Relaxed structures from a DFT study of interstitial H in amorphous In-La oxide (In:La = 5:1)

They can include metastable forms and reference structures, such as a clean host or a free molecule. Learned potentials proposed many of the starting structures, and made any amorphous part.

A periodic cell (HIn50La10O90, charge +1), relaxed in r2SCAN:
151
Lattice="12.7259 0 0 0 12.7259 0 0 0 12.7259" pbc="T T T"
In 2.295 7.246 0.027
O 11.507 10.121 0.005
O 6.374 1.728 0.11
O 0.45 2.708 0.215
In 7.803 10.811 0.27
O 8.192 4.011 0.564
In 1.922 4.167 0.627
La 8.376 6.342 0.566
O 3.794 3.041 0.713
In 5.942 3.8 0.748
O 3.812 10.117 0.776
In 0.753 0.653 0.855
O 10.37 7.672 0.934
La 4.016 12.373 0.956
O 11.309 4.758 1.056
O 5.991 5.975 1.102
O 1.408 11.342 1.086
O 9.695 11.64 1.113
O 6.291 11.778 1.288
O 1.174 6.02 1.359
In 11.975 6.667 1.737
La 5.311 8.535 1.678
In 10.449 9.661 1.719
O 8.125 9.232 1.779
O 8.912 1.658 1.867
O 2.943 7.878 1.973
In 6.855 0.894 2.129
In 12.168 3.155 2.246
In 1.911 9.651 2.212
O 2.24 0.794 2.39
O 12.012 0.978 2.409
O 12.635 8.731 2.38
O 1.476 3.631 2.65
In 10.034 0.081 2.824
O 6.545 3.211 2.751
In 3.352 2.535 2.904
In 8.725 3.544 2.928
O 4.938 0.888 3.047
O 4.114 4.55 2.959
O 8.177 5.688 2.978
In 6.005 5.453 3.341
O 10.718 3.706 3.615
La 2.584 6.079 3.627
O 5.625 10.02 3.632
In 7.787 10.298 3.574
O 10.034 10.522 3.621
O 7.884 12.423 3.633
O 11.182 6.718 3.717
O 4.937 7.199 3.766
O 2.568 10.654 3.856
La 0.868 12.616 4.162
In 9.125 7.044 4.278
In 12.153 8.503 4.428
O 7.698 8.468 4.697
O 8.066 2.506 4.83
In 5.823 2.644 4.838
La 4.641 11.817 4.802
O 10.498 0.371 4.893
O 12.646 10.504 4.874
O 3.699 2.497 4.99
O 0.897 4.999 5.068
In 11.475 5.083 5.145
O 1.282 7.882 5.183
O 6.328 4.673 5.302
In 5.346 8.549 5.288
In 8.256 0.547 5.576
In 10.734 11.011 5.711
O 0.822 1.838 5.783
O 9.405 5.76 5.806
O 10.47 8.624 5.757
O 6.045 0.775 5.912
In 1.829 9.887 5.935
O 2.455 12 5.92
In 2.188 3.529 6.085
O 3.355 5.463 6.209
O 6.04 10.32 6.343
O 8.659 11.341 6.304
In 11.404 1.593 6.514
O 10.99 3.601 6.505
O 3.597 8.927 6.515
La 8.518 3.938 6.724
In 1.4 6.418 6.755
O 12.282 12.428 6.856
O 11.987 6.296 6.978
O 5.905 7.349 7.002
La 8.18 8.909 6.984
In 5.324 5.258 7.079
In 1.67 0.555 7.282
O 9.283 1.286 7.442
O 5.881 3.166 7.536
O 3.053 2.145 7.696
In 11.315 8.226 7.713
O 0.588 9.62 7.69
In 5.145 1.239 7.817
O 10.488 10.308 7.834
O 1.281 4.531 7.86
In 4.173 7.79 8.207
In 11.902 4.465 8.315
In 5.662 10.871 8.306
O 4.029 12.21 8.253
In 8.851 11.896 8.402
O 7.23 5.109 8.511
O 11.86 2.201 8.624
H 2.854 2.528 8.616
O 2.18 7.181 8.703
In 12.144 11.421 8.655
O 6.823 12.692 8.731
O 9.215 7.838 8.948
O 7.618 10.193 8.883
O 9.872 4.244 8.981
O 4.41 5.782 9.159
O 1.198 12.722 9.209
In 9.872 2.049 9.434
O 12.141 7.52 9.444
O 5.11 9.169 9.476
In 6.417 3.514 9.593
In 8.769 5.932 9.632
In 1.126 8.778 9.607
In 2.159 5.127 9.707
O 10.387 12.548 9.712
O 5.125 1.782 9.957
O 2.455 3.06 10.045
In 3.071 12.267 10.128
O 7.935 2.281 10.334
O 12.303 10.217 10.268
O 12.706 4.488 10.352
In 7.538 8.861 10.452
La 0.379 1.895 10.574
O 2.459 10.301 10.64
In 6.574 0.468 10.831
O 7.218 6.822 10.982
In 5.169 6.192 11.133
La 10.968 8.305 11.244
O 4.915 11.87 11.187
In 3.862 2.53 11.424
O 5.483 4.158 11.38
O 9.893 6.014 11.412
In 4.434 9.767 11.44
O 10.515 2.447 11.481
O 9.11 9.874 11.475
In 11.181 4.42 11.75
O 2.621 0.76 11.843
O 2.685 5.385 11.76
O 0.873 8.363 11.805
In 10.438 11.763 11.751
O 8.36 12.673 11.81
O 12.432 12.652 11.905
O 4.183 7.739 12.002
In 0.697 10.597 12.016
O 6.416 9.411 12.151
In 8.62 2.099 12.458

A periodic cell (HIn50La10O90, charge +1), relaxed in HSE06:
151
Lattice="12.7259 0 0 0 12.7259 0 0 0 12.7259" pbc="T T T"
In 2.297 7.252 0.025
O 11.525 10.118 0.032
O 6.393 1.758 0.12
O 0.471 2.682 0.213
In 7.808 10.83 0.274
O 8.208 4.017 0.553
In 1.896 4.181 0.623
La 8.393 6.323 0.579
O 3.792 3.087 0.695
In 5.953 3.82 0.735
O 3.847 10.117 0.775
In 0.755 0.64 0.871
La 4.018 12.361 0.943
O 11.374 4.762 1.018
O 10.385 7.662 0.955
O 6.036 5.976 1.135
O 1.43 11.328 1.076
O 9.709 11.643 1.109
O 6.298 11.808 1.274
O 1.192 6.041 1.389
La 5.297 8.523 1.675
In 10.44 9.658 1.723
In 11.985 6.659 1.768
O 8.131 9.259 1.761
O 8.897 1.657 1.882
O 2.941 7.9 1.968
In 6.849 0.9 2.133
In 12.169 3.141 2.222
In 1.894 9.652 2.231
O 2.247 0.791 2.388
O 12.015 0.968 2.418
O 12.64 8.725 2.417
O 1.465 3.622 2.63
In 10.03 0.078 2.824
O 6.542 3.227 2.75
In 3.346 2.548 2.882
O 4.939 0.888 3.042
In 8.715 3.539 2.952
O 4.102 4.567 2.961
O 8.19 5.685 2.99
In 6.006 5.448 3.344
O 10.722 3.71 3.572
La 2.594 6.083 3.634
O 5.633 10.017 3.634
In 7.788 10.29 3.555
O 10.029 10.515 3.62
O 7.877 12.41 3.639
O 11.195 6.706 3.736
O 4.941 7.196 3.753
O 2.549 10.662 3.862
La 0.888 12.617 4.178
In 9.137 7.025 4.308
In 12.151 8.5 4.456
O 7.71 8.463 4.681
O 8.052 2.501 4.842
In 5.812 2.643 4.833
La 4.654 11.824 4.787
O 10.478 0.357 4.896
O 12.64 10.502 4.898
O 3.696 2.525 4.959
O 0.895 4.996 5.068
In 11.474 5.045 5.136
O 1.252 7.892 5.247
O 6.309 4.661 5.309
In 5.343 8.545 5.269
In 8.253 0.542 5.575
O 10.439 8.573 5.745
In 10.734 11.007 5.714
O 0.829 1.826 5.795
O 9.412 5.691 5.779
O 6.032 0.783 5.915
In 1.849 9.909 5.943
O 2.489 12.036 5.899
In 2.188 3.524 6.08
O 3.341 5.452 6.217
O 8.666 11.351 6.333
O 6.038 10.315 6.358
In 11.394 1.567 6.531
O 10.984 3.561 6.489
O 3.61 8.922 6.465
La 8.508 3.918 6.74
In 1.369 6.394 6.763
O 12.281 12.436 6.861
O 11.959 6.241 7
O 5.884 7.345 6.981
La 8.126 8.954 6.952
In 5.31 5.255 7.08
In 1.682 0.545 7.284
O 9.272 1.283 7.448
O 5.875 3.168 7.565
O 3.059 2.143 7.685
In 11.133 8.094 7.727
In 5.156 1.241 7.831
O 0.791 9.82 7.768
O 10.53 10.272 7.799
O 1.27 4.517 7.86
In 4.143 7.805 8.167
In 11.89 4.407 8.301
In 5.655 10.872 8.317
O 4.047 12.226 8.276
In 8.852 11.888 8.412
O 7.228 5.094 8.535
O 11.839 2.186 8.644
H 2.858 2.53 8.591
In 12.183 11.379 8.629
O 2.157 7.184 8.686
O 6.825 12.673 8.748
O 9.213 7.773 8.809
O 7.617 10.175 8.899
O 9.858 4.231 8.971
O 4.402 5.823 9.133
O 1.212 0.031 9.213
In 9.863 2.031 9.445
O 12.132 7.604 9.416
O 5.047 9.185 9.455
In 6.427 3.502 9.611
In 8.77 5.927 9.621
In 1.128 8.81 9.584
In 2.122 5.127 9.706
O 10.364 12.528 9.716
O 5.137 1.792 9.98
O 2.45 3.071 10.051
In 3.07 12.266 10.134
O 7.935 2.267 10.342
O 12.673 4.476 10.334
O 12.284 10.245 10.295
In 7.555 8.888 10.483
La 0.387 1.892 10.582
O 2.458 10.32 10.674
In 6.57 0.462 10.84
O 7.24 6.861 10.96
In 5.198 6.23 11.057
O 4.915 11.87 11.189
La 11.023 8.313 11.283
In 3.853 2.544 11.422
O 5.486 4.205 11.369
O 9.894 6.035 11.392
In 4.432 9.765 11.441
O 10.493 2.458 11.487
O 9.142 9.847 11.484
In 11.157 4.424 11.728
O 2.598 5.401 11.749
In 10.457 11.746 11.746
O 2.65 0.765 11.841
O 0.887 8.366 11.788
O 8.35 12.661 11.813
O 12.436 12.656 11.922
O 4.201 7.72 12.005
In 0.704 10.602 12.015
O 6.419 9.445 12.14
In 8.612 2.095 12.468

A periodic cell (In50La10O90), relaxed in r2SCAN:
150
Lattice="12.7259 0 0 0 12.7259 0 0 0 12.7259" pbc="T T T"
In 2.308 7.295 0.047
O 6.35 1.717 0.109
O 0.415 2.702 0.233
In 7.814 10.807 0.273
In 1.936 4.153 0.483
O 8.188 3.999 0.585
La 8.384 6.337 0.576
O 3.806 3.032 0.735
In 5.942 3.797 0.783
O 3.81 10.101 0.794
In 0.746 0.644 0.859
O 10.377 7.679 0.927
La 4.014 12.35 0.987
O 11.27 4.752 1.08
O 6.005 5.978 1.115
O 1.398 11.329 1.097
O 9.706 11.645 1.117
O 1.16 6 1.281
O 6.307 11.761 1.299
In 11.983 6.662 1.709
La 5.321 8.533 1.694
In 10.459 9.663 1.714
O 8.146 9.23 1.795
O 8.912 1.647 1.868
O 2.938 7.862 2.009
In 6.853 0.882 2.139
In 12.211 3.17 2.245
In 1.924 9.649 2.226
O 2.228 0.806 2.391
O 12.019 0.981 2.42
O 12.647 8.729 2.361
O 1.524 3.685 2.576
In 10.046 0.086 2.831
O 6.568 3.175 2.769
In 3.361 2.549 2.875
In 8.755 3.531 2.934
O 4.177 4.562 2.93
O 4.925 0.841 3.026
O 8.207 5.679 2.995
In 6.039 5.47 3.359
O 10.754 3.685 3.63
La 2.586 6.003 3.599
O 5.654 10.015 3.648
In 7.81 10.292 3.593
O 10.057 10.53 3.621
O 7.893 12.42 3.649
O 11.225 6.697 3.71
O 4.964 7.205 3.779
O 2.612 10.652 3.851
La 0.881 12.63 4.179
In 9.168 7.038 4.292
In 12.194 8.491 4.405
O 7.742 8.463 4.725
O 8.098 2.511 4.846
La 4.661 11.816 4.813
O 10.509 0.378 4.896
O 3.743 2.537 4.933
In 5.854 2.662 4.861
O 12.677 10.489 4.87
O 0.957 4.938 5.098
In 11.531 5.066 5.151
O 1.314 7.861 5.178
O 6.375 4.692 5.31
In 5.384 8.542 5.308
In 8.259 0.549 5.593
O 10.513 8.616 5.737
In 10.766 11.021 5.707
O 0.808 1.812 5.753
O 9.453 5.765 5.824
O 6.047 0.781 5.914
In 1.868 9.872 5.925
O 2.458 11.974 5.927
In 2.265 3.461 6.184
O 3.399 5.445 6.231
O 6.088 10.31 6.348
O 8.697 11.346 6.316
In 11.431 1.6 6.517
O 11.02 3.614 6.529
O 3.631 8.918 6.531
La 8.552 3.945 6.737
In 1.468 6.382 6.754
O 12.272 12.412 6.861
O 12.052 6.296 6.962
O 5.936 7.344 7.027
La 8.242 8.906 7.023
In 5.359 5.256 7.092
In 1.708 0.564 7.297
O 9.305 1.299 7.446
O 5.897 3.167 7.517
O 3.049 2.086 7.635
In 11.47 8.269 7.64
O 0.617 9.585 7.679
In 5.005 1.287 7.778
O 10.517 10.27 7.832
O 1.316 4.529 7.917
In 4.21 7.786 8.233
In 11.925 4.491 8.344
In 5.7 10.883 8.303
O 4.043 12.158 8.264
In 8.856 11.914 8.405
O 7.237 5.095 8.512
O 11.87 2.209 8.631
O 2.218 7.181 8.714
In 12.148 11.432 8.669
O 6.842 12.708 8.704
O 7.646 10.21 8.894
O 9.877 4.257 8.989
O 9.102 7.851 9.073
O 4.434 5.758 9.192
O 1.195 12.685 9.217
In 9.886 2.063 9.439
O 12.126 7.525 9.422
O 5.162 9.164 9.49
In 6.399 3.506 9.585
In 1.145 8.755 9.625
In 2.256 5.09 9.721
In 8.737 5.911 9.682
O 10.397 12.54 9.71
O 5.133 1.765 9.931
In 3.076 12.239 10.121
O 7.937 2.286 10.329
O 12.328 10.202 10.256
O 12.682 4.512 10.375
In 7.533 8.832 10.449
O 2.357 3.165 10.507
La 0.417 1.9 10.564
O 2.48 10.274 10.65
In 6.598 0.451 10.786
O 7.185 6.783 11.04
In 5.127 6.156 11.219
La 10.942 8.31 11.213
O 4.937 11.869 11.186
O 5.508 4.123 11.404
O 9.893 6.005 11.435
In 4.467 9.775 11.447
In 3.953 2.414 11.481
O 10.5 2.434 11.491
O 9.108 9.888 11.477
In 11.177 4.401 11.774
O 2.793 5.501 11.769
O 0.866 8.366 11.806
In 10.438 11.771 11.756
O 8.364 12.68 11.813
O 2.643 0.684 11.871
O 12.437 12.644 11.905
In 0.7 10.594 12.016
O 4.223 7.779 12.058
O 6.44 9.409 12.164
In 8.602 2.096 12.458
O 11.504 10.118 12.715

A periodic cell (HIn50La10O90, charge -1), relaxed in r2SCAN:
151
Lattice="12.7259 0 0 0 12.7259 0 0 0 12.7259" pbc="T T T"
In 2.326 7.361 0.046
O 6.404 1.738 0.12
O 0.32 2.71 0.202
In 1.951 4.134 0.319
In 7.815 10.851 0.286
O 8.205 3.994 0.626
La 8.421 6.292 0.626
O 3.82 2.982 0.691
In 5.902 3.806 0.792
O 3.764 10.085 0.812
In 0.774 0.635 0.856
O 10.371 7.669 0.965
O 11.206 4.753 1.104
O 9.718 11.649 1.099
La 3.966 12.316 1.09
O 1.136 5.984 1.154
O 6.089 6.014 1.224
O 1.302 11.281 1.164
O 6.285 11.787 1.294
In 11.984 6.634 1.72
La 5.35 8.552 1.685
In 10.422 9.662 1.711
O 8.113 9.274 1.791
O 8.933 1.646 1.861
O 2.927 7.849 2.024
In 6.841 0.901 2.133
In 12.229 3.148 2.175
In 1.903 9.63 2.266
O 12.023 0.969 2.397
O 12.645 8.654 2.379
O 2.195 0.798 2.498
O 1.544 3.711 2.473
In 10.045 0.083 2.81
In 3.346 2.558 2.838
O 6.587 3.168 2.772
In 8.78 3.502 2.94
O 4.235 4.557 2.852
O 4.929 0.865 3.067
O 8.295 5.636 3.138
In 6.086 5.487 3.385
La 2.648 5.982 3.541
O 10.816 3.622 3.628
O 5.611 10.056 3.631
In 7.781 10.317 3.622
O 10.038 10.558 3.603
O 7.879 12.448 3.642
O 11.238 6.591 3.779
O 4.956 7.204 3.784
O 2.611 10.633 3.883
La 0.803 12.639 4.203
In 9.205 7.017 4.449
In 12.211 8.438 4.414
O 7.722 8.479 4.688
In 5.851 2.66 4.838
O 12.655 10.454 4.846
O 10.484 0.415 4.856
O 3.741 2.59 4.895
O 8.121 2.572 4.871
La 4.629 11.843 4.88
O 1.08 4.892 5.071
In 11.743 4.931 5.058
O 1.339 7.83 5.159
O 6.332 4.693 5.333
In 5.355 8.57 5.288
In 8.266 0.589 5.585
O 10.513 8.592 5.677
In 10.723 11.006 5.677
O 0.751 1.856 5.802
O 6.055 0.817 5.935
In 1.842 9.881 5.908
O 2.383 12.001 5.935
In 2.312 3.466 6.193
O 3.413 5.466 6.247
O 8.96 6.267 6.331
O 6.047 10.329 6.308
O 8.678 11.363 6.285
In 11.363 1.625 6.507
O 10.931 3.695 6.477
O 3.6 8.934 6.527
La 8.492 4.094 6.747
In 1.502 6.392 6.753
O 12.161 12.395 6.793
O 12.06 6.257 6.863
O 5.9 7.373 7.033
La 8.192 8.678 7.041
In 5.345 5.268 7.139
In 1.663 0.595 7.319
O 9.297 1.319 7.431
O 3.061 2.096 7.604
O 5.916 3.193 7.573
In 11.439 8.221 7.602
O 0.571 9.55 7.642
In 5.031 1.301 7.834
O 10.47 10.192 7.795
O 1.32 4.537 7.939
In 4.173 7.815 8.231
O 4.073 12.148 8.193
In 11.895 4.519 8.33
In 5.697 10.862 8.278
In 8.82 11.843 8.37
O 11.857 2.255 8.599
O 7.197 5.156 8.59
In 12.068 11.379 8.61
O 2.184 7.205 8.708
O 7.616 10.127 8.845
O 6.845 12.673 8.753
O 9.848 4.269 8.962
O 1.016 12.585 9.141
O 4.398 5.789 9.176
O 9.132 7.86 9.18
In 9.861 2.054 9.411
O 12.107 7.483 9.38
O 5.087 9.196 9.497
In 1.102 8.774 9.604
In 6.422 3.552 9.664
In 8.743 5.915 9.729
O 10.353 12.513 9.666
H 2.889 1.317 9.808
In 2.191 5.134 9.768
O 5.22 1.843 9.977
In 3.007 12.277 10.07
O 12.275 10.179 10.248
O 12.663 4.547 10.344
O 7.962 2.302 10.35
La 0.403 1.833 10.544
In 7.546 8.848 10.484
O 2.445 10.326 10.638
In 6.596 0.455 10.826
O 2.228 3.333 10.914
O 7.191 6.817 11.103
In 5.099 6.205 11.192
La 10.938 8.286 11.209
O 4.849 11.97 11.237
In 3.845 2.21 11.459
O 10.518 2.416 11.456
O 5.525 4.202 11.451
O 9.917 5.966 11.465
In 4.441 9.849 11.452
O 9.12 9.9 11.486
O 2.869 5.651 11.721
In 10.433 11.744 11.725
In 11.217 4.363 11.798
O 0.875 8.386 11.769
O 8.375 12.682 11.812
O 12.405 12.631 11.892
In 0.679 10.606 12.017
O 4.285 7.847 12.113
O 6.426 9.519 12.129
O 2.487 0.617 12.165
In 8.618 2.105 12.459
O 11.497 10.08 12.721

A periodic cell (HIn50La10O90, charge -1), relaxed in HSE06:
151
Lattice="12.7259 0 0 0 12.7259 0 0 0 12.7259" pbc="T T T"
In 2.324 7.356 0.044
O 6.426 1.763 0.137
O 0.345 2.678 0.2
In 1.938 4.138 0.314
In 7.802 10.862 0.282
O 8.232 3.994 0.644
La 8.42 6.277 0.628
O 3.823 3.006 0.678
In 5.912 3.812 0.789
O 3.793 10.083 0.82
In 0.781 0.616 0.859
O 10.37 7.665 0.974
O 11.272 4.756 1.061
O 1.317 11.262 1.138
O 9.713 11.655 1.095
La 3.97 12.308 1.083
O 1.152 5.993 1.176
O 6.114 6 1.25
O 6.288 11.816 1.275
In 11.988 6.635 1.721
La 5.337 8.54 1.69
In 10.392 9.664 1.692
O 8.108 9.299 1.783
O 8.925 1.644 1.877
O 2.934 7.855 2.016
In 6.84 0.902 2.14
In 12.235 3.136 2.15
In 1.911 9.631 2.264
O 12.033 0.958 2.401
O 12.671 8.64 2.381
O 2.198 0.789 2.494
O 1.543 3.701 2.455
In 10.048 0.082 2.809
In 3.342 2.558 2.82
O 6.581 3.171 2.779
O 4.227 4.566 2.862
In 8.775 3.498 2.954
O 4.926 0.85 3.052
O 8.297 5.632 3.155
In 6.083 5.479 3.397
La 2.652 5.98 3.529
O 10.827 3.647 3.588
O 5.627 10.044 3.632
In 7.788 10.311 3.619
O 10.044 10.554 3.591
O 7.874 12.438 3.65
O 11.244 6.587 3.783
O 4.976 7.208 3.786
O 2.601 10.636 3.878
La 0.826 12.634 4.213
In 12.215 8.448 4.397
In 9.213 7.005 4.462
O 7.761 8.495 4.708
In 5.844 2.662 4.837
O 12.657 10.459 4.848
O 10.469 0.42 4.851
O 3.739 2.601 4.868
O 8.118 2.581 4.882
La 4.642 11.835 4.865
In 11.761 4.919 5.046
O 1.093 4.878 5.065
O 1.317 7.823 5.177
O 6.321 4.681 5.347
In 5.372 8.57 5.294
In 8.272 0.597 5.581
O 10.539 8.575 5.675
In 10.724 11.013 5.675
O 0.755 1.824 5.824
O 6.046 0.831 5.934
In 1.847 9.871 5.902
O 2.395 11.987 5.938
In 2.324 3.456 6.187
O 3.414 5.446 6.265
O 8.95 6.265 6.336
O 6.016 10.351 6.303
O 8.694 11.389 6.307
In 11.36 1.612 6.522
O 10.938 3.684 6.457
O 3.599 8.912 6.497
In 1.508 6.369 6.749
La 8.494 4.097 6.757
O 12.121 12.382 6.798
O 12.075 6.236 6.871
O 5.895 7.374 7.034
La 8.229 8.668 7.054
In 5.347 5.27 7.15
In 1.692 0.581 7.323
O 9.291 1.342 7.434
O 3.077 2.082 7.575
O 5.902 3.199 7.611
In 11.504 8.233 7.569
O 0.595 9.556 7.645
In 5.036 1.305 7.846
O 10.482 10.166 7.781
O 1.324 4.527 7.943
In 4.161 7.824 8.215
O 4.084 12.163 8.221
In 11.893 4.499 8.317
In 5.692 10.861 8.274
In 8.803 11.841 8.378
O 11.836 2.253 8.614
O 7.201 5.139 8.605
In 12.056 11.378 8.612
O 2.175 7.21 8.696
O 7.604 10.113 8.833
O 6.841 12.661 8.78
O 9.846 4.28 8.952
O 1.007 12.592 9.127
O 4.394 5.82 9.174
O 9.099 7.862 9.204
In 9.847 2.063 9.412
O 12.091 7.522 9.375
O 5.033 9.221 9.48
In 1.101 8.775 9.609
In 6.421 3.545 9.683
In 8.732 5.921 9.731
O 10.33 12.494 9.665
H 2.859 1.311 9.804
In 2.179 5.135 9.763
O 5.207 1.847 10.01
In 3.006 12.274 10.079
O 12.278 10.182 10.245
O 12.643 4.54 10.33
O 7.958 2.302 10.357
In 7.559 8.857 10.492
La 0.396 1.829 10.55
O 2.437 10.337 10.652
In 6.583 0.458 10.841
O 2.214 3.334 10.907
O 7.187 6.833 11.115
In 5.104 6.223 11.167
La 10.931 8.3 11.198
O 4.84 11.973 11.251
In 3.812 2.206 11.464
O 10.498 2.433 11.454
O 5.553 4.241 11.456
O 9.903 5.976 11.46
In 4.437 9.847 11.454
O 9.12 9.91 11.491
O 2.836 5.655 11.706
In 10.424 11.746 11.73
In 11.193 4.376 11.767
O 0.883 8.386 11.765
O 8.362 12.689 11.816
O 12.397 12.629 11.896
In 0.664 10.599 12.012
O 4.283 7.839 12.114
O 6.424 9.537 12.108
O 2.498 0.617 12.175
In 8.613 2.107 12.469
O 11.485 10.077 12.717

A periodic cell (HIn50La10O90, charge +1), relaxed in r2SCAN:
151
Lattice="12.7259 0 0 0 12.7259 0 0 0 12.7259" pbc="T T T"
In 2.296 7.282 0.041
O 6.377 1.739 0.134
O 0.433 2.698 0.209
In 7.805 10.824 0.292
In 1.898 4.18 0.54
O 8.223 4.006 0.589
La 8.401 6.336 0.634
O 3.799 3.087 0.718
In 0.777 0.628 0.826
In 5.971 3.804 0.77
O 3.81 10.096 0.795
O 10.378 7.668 0.953
La 4.021 12.339 0.973
O 11.291 4.735 1.095
O 1.397 11.314 1.091
O 9.709 11.651 1.105
O 6.041 5.954 1.226
O 1.166 6.02 1.341
O 6.286 11.785 1.312
In 11.97 6.649 1.749
La 5.339 8.531 1.688
In 10.436 9.664 1.704
O 8.137 9.255 1.799
O 8.945 1.65 1.868
O 2.96 7.859 1.992
In 6.867 0.894 2.132
In 12.212 3.117 2.212
In 1.927 9.636 2.219
O 2.238 0.784 2.404
O 12.035 0.956 2.388
O 12.639 8.703 2.372
O 1.516 3.649 2.597
In 10.052 0.07 2.826
In 3.361 2.528 2.811
O 6.62 3.193 2.761
In 8.803 3.519 2.931
O 4.944 0.94 3.072
O 4.195 4.475 3.069
O 8.277 5.646 3.122
In 6.07 5.462 3.392
O 10.807 3.658 3.64
La 2.652 6.043 3.61
O 5.643 10.004 3.621
In 7.818 10.299 3.627
O 10.06 10.557 3.605
O 7.886 12.44 3.651
O 11.205 6.644 3.784
O 4.952 7.179 3.792
O 2.596 10.625 3.86
La 0.826 12.628 4.178
In 9.178 7.024 4.442
In 12.187 8.497 4.404
O 7.711 8.48 4.712
In 5.952 2.644 4.784
La 4.674 11.765 4.802
O 10.537 0.389 4.885
O 8.161 2.553 4.868
O 12.659 10.503 4.877
O 3.739 2.599 4.962
O 1.037 4.966 5.079
In 11.7 4.992 5.078
O 1.31 7.867 5.153
O 6.329 4.659 5.341
In 5.372 8.536 5.3
In 8.283 0.571 5.598
H 3.616 1.888 5.63
O 10.508 8.645 5.706
In 10.727 11.013 5.702
O 0.772 1.89 5.774
O 6.031 0.815 5.887
In 1.86 9.894 5.903
O 2.454 12.022 5.89
In 2.153 3.555 6.275
O 3.369 5.445 6.291
O 8.956 6.264 6.322
O 5.998 10.334 6.319
O 8.669 11.343 6.283
In 11.38 1.651 6.513
O 10.921 3.717 6.484
O 3.589 8.881 6.508
La 8.491 4.101 6.755
In 1.454 6.466 6.768
O 12.016 6.308 6.872
O 12.28 12.459 6.869
O 5.899 7.337 7.033
In 5.325 5.234 7.139
La 8.19 8.661 7.058
In 1.665 0.564 7.291
O 9.307 1.288 7.436
O 3.147 2.004 7.376
O 5.93 3.157 7.57
In 11.461 8.289 7.608
O 0.613 9.585 7.657
In 5.105 1.242 7.83
O 10.517 10.278 7.822
O 1.226 4.59 7.917
In 4.17 7.791 8.225
In 11.843 4.564 8.348
In 5.684 10.849 8.298
O 4.044 12.16 8.289
In 8.846 11.833 8.377
O 11.83 2.277 8.592
O 7.164 5.136 8.608
O 2.18 7.191 8.721
In 12.129 11.45 8.663
O 6.836 12.678 8.725
O 7.617 10.142 8.851
O 9.821 4.27 8.994
O 4.376 5.774 9.182
O 9.104 7.865 9.195
O 1.191 12.717 9.219
In 9.852 2.046 9.416
O 12.104 7.507 9.376
O 5.115 9.153 9.495
In 6.405 3.485 9.629
In 1.119 8.77 9.615
In 2.169 5.112 9.737
In 8.707 5.917 9.737
O 10.371 12.533 9.695
O 5.117 1.756 9.974
In 3.067 12.26 10.139
O 12.31 10.199 10.24
O 7.932 2.265 10.349
O 2.359 3.107 10.278
O 12.655 4.535 10.372
La 0.373 1.915 10.544
In 7.539 8.851 10.486
O 2.458 10.29 10.653
In 6.58 0.438 10.816
In 5.139 6.179 11.139
O 7.182 6.799 11.114
La 10.931 8.296 11.203
O 4.909 11.872 11.225
O 5.479 4.149 11.415
In 4.438 9.763 11.448
O 10.506 2.432 11.469
In 3.875 2.486 11.453
O 9.887 6.001 11.474
O 9.106 9.907 11.495
In 10.431 11.761 11.747
In 11.161 4.397 11.785
O 2.714 5.456 11.769
O 0.859 8.348 11.785
O 8.35 12.677 11.827
O 2.621 0.72 11.892
O 12.433 12.636 11.886
In 0.684 10.583 12.011
O 4.215 7.745 12.054
O 6.417 9.437 12.171
In 8.62 2.088 12.461
O 11.499 10.098 12.71
